Simulation summary

At the transition-state theory on rev-vdW-DF2//r2SCAN+rVV10 level, the reaction [C2H2N3]* + Mo(CO)6 → [C2H2N3]Mo(CO)5* + CO at a full inhibitor layer of 1,2,4-triazole (bound by triazole + OH* → C2H2N3* + H2O; 3.4 per nm²) on amorphous SiO2 surface with an OH density of 4.1 nm⁻² (1.45 nm² supercell, gas pressure 10 Pa) (remark: not checked against measurements; an unconfirmed saddle; one patch of a glass that a learned potential made; the slab has a lower form; with estimated vibrations) shows a log10 of the net rate per site in s⁻¹, ignoring competing reactions (150 °C) of -10.9, a log10 of the net rate per site in s⁻¹, ignoring competing reactions (250 °C) of -8.7 and a log10 of the net rate per site in s⁻¹, ignoring competing reactions (350 °C) of -7.2.